First-principles data

| crystal | space group | case | theory | result |
|---|---|---|---|---|
| Ru$_2$CuAl$_6$(100) slab | C2/m, no. 12 | film thickness 4.2 Å | WC | electronic DOS in a window of about ±0.2 eV centered on the Fermi energy 0.482 states/eV per atom |
| rhombohedral graphite (carbon) | - | two-dimensional crystal, 2L | rev-vdW-DF2 | cleaving energy 0.4 J m-2 |